Simulation summary

bond-breaking step CH₃OH* → CH₃O* + hydrogen adatom on rhodium (111) with a preadsorbed PF₃ density of 3.0 nm⁻², cell cross-section 1.01 nm^2
functional: rev-vdW-DF2
transition-state O–H bond length for the bond being broken: 1.52 angstrom
rigid-slab imaginary frequency at the first-order saddle point, given as a positive number: 871 1/cm
net charge on the adsorbate at the saddle point (Bader partitioning): -0.24 e
ZPE difference between transition state and initial state: -0.25 eV